DFT results

Calculations on Hf5Mo (space group Cmmm) with BEEF-vdW yield a DOS near EF (about ±0.2 eV) of 1.064 states/eV per atom. Calculations on NbWSSe3 (space group P3m1) (at 4 GPa) with r²SCAN+D3(BJ) yield a lowest optical-branch frequency at the BZ center (negative for an imaginary mode) of 31.61 1/cm. Calculations on TiCu2Si (space group F-43m) with DFT-PBEsol yield a C44 of 37.71 GPa, an orientationally averaged unscreened plasma frequency of 3.814 eV, a ρ0λ averaged over transport directions of 13.72 10⁻¹⁶ Ω m², a Poisson's ratio (Voigt–Reuss–Hill average) of 0.405, a longitudinal wave speed cL in a polycrystal of 5.443 km/s and a transverse sound velocity vt of the polycrystalline aggregate of 2.171 km/s. With PET-OMat-S (machine-learned potential), we obtain for W2MoSiC4 (space group P3m1) a lowest optical-branch frequency at the BZ center (negative for an imaginary mode) of 65.22 1/cm. With DFT-r2SCAN, we obtain for Sc4As3Se (space group Cmmm) (on the lattice of Sc4As3S) a DOS near EF (about ±0.2 eV) of 0.228 states/eV per atom. Calculations on Ba2LuAsO6 (space group Fm-3m) with PBEsol+D3(BJ) yield a calculated direct band gap of 3.072 eV. With DFT (LDA), we obtain for MgHfIr2 (space group Fm-3m) a DOS near EF (about ±0.2 eV) of 0.096 states/eV per atom. Calculations on Ba2Rh2Si (space group R-3m) with DFT-PBEsol yield an E_f of -0.6 eV/atom. With DFT-HSE06, we obtain for InAl3N4 (space group P3m1) (+3% uniaxial strain along [0001], other dimensions held) a calculated E_gap of 2.3 eV. With DFT (LDA), we obtain for Rb4H3I (space group Pm-3m) a conduction-band effective mass of 0.49 m0. Calculations on Hf2GePtS8 (space group C2/m) (on the lattice of Hf2SnPtS8) with LC-ωPBE yield a calculated direct band gap of 5.707 eV. Calculations on Na3Ba3AsSb2 (space group P-62m) with r²SCAN+D4+SOC yield an E_f of -1.0 eV/atom.